a mean-field microkinetic model on optB88-vdW//rev-vdW-DF2 (worse than guessing on published processes) run on two-step (AB) thermal ALD of Mo on single-crystal Mo(110), A = MoO2F2, B = HCHO, doses: 10 Pa for 2 s then 100 Pa for 10 s, with 5 s purges (remark: this model missed its lab check; saturation is unsure, as dense layers rebuild the surface; no growth of Mo, with solid C favoured; that may be false, as this functional puts deposition too far uphill) finished: net growth per cycle of molybdenum at a deposition temperature of 100 °C = 0.00 atoms/nm², net growth per cycle of molybdenum at a deposition temperature of 200 °C = 0.00 atoms/nm²